Simulation summary

slab model of the orthorhombic Pca21 ZrO2 (100) surface (free-standing, 6 cation layers), polar axis along c, 2 NH3 adsorbed on each surface per 26 Å² cell by r²SCAN+rVV10 (remark: the same calculation in HSE06 missed its lab check; sensitive to the arrangement of H; the k-mesh can miss a band edge) → ionisation energy (from the bulk band edge, mean of both faces) 4.31 eV
a free-standing (110) film of 8 cation layers cut from polar orthorhombic (Pca21) HfO2, polar axis c, 1×2 cell, bare by one-shot HSE06 on r²SCAN+rVV10 orbitals and geometries (remark: not checked against measurements; the k-mesh can miss a band edge) → ionisation energy (mean of both faces) 6.61 eV, electron affinity (mean of both faces) 1.39 eV, calculated band gap (counting any surface states) 5.2 eV
slab model of the orthorhombic Pca21 Hf0.5Zr0.5O2 (100) surface (free-standing, 6 cation layers), c-axis polarization, alternating hafnium and zirconium planes, NH3 uptake of 2 per 26 Å² per side by HSE06 on r²SCAN+rVV10 geometries (remark: this method missed its lab check; sensitive to the arrangement of H; the k-mesh can miss a band edge) → ionisation energy (from the bulk band edge, polarization's positive face) 4.82 eV, ionisation energy (from the bulk band edge, polarization's negative face) 5.54 eV
unsupported (100) thin film of brookite-phase TiO2 with 6 cation layers, indices for (a, b, c) = (9.2, 5.4, 5.1) Å, 3 H2O(ads) per 28 Å² on each side by HSE06 on r²SCAN+rVV10 geometries (remark: this method missed its lab check; some molecules are loosely bound and turn easily; sensitive to the arrangement of H; the k-mesh can miss a band edge) → ionisation energy (from the bulk band edge, mean of both faces) 7.61 eV
free-standing (0001)-cut membrane of corundum-structured Al2O3 (R-3c) comprising 5 cationic layers, orientation given in the axes of a 4.8 × 4.8 × 13.0 Å cell, both faces clean by r²SCAN+rVV10 (remark: the same calculation in HSE06 missed its lab check; the k-mesh can miss a band edge) → ionisation energy (from the bulk band edge, mean of both faces) 6.81 eV
free-standing (0001) film of 4 cation layers cut from layered hexagonal (P63/mmc) GaN, orientation given in the axes of a 3.3 × 3.3 × 4.7 Å cell, both faces clean by HSE06 on r²SCAN+rVV10 geometries (remark: this method missed its lab check; the k-mesh can miss a band edge) → ionisation energy (from the bulk band edge, face with the higher vacuum level) 5.33 eV, ionisation energy (from the bulk band edge, face with the lower vacuum level) 5.30 eV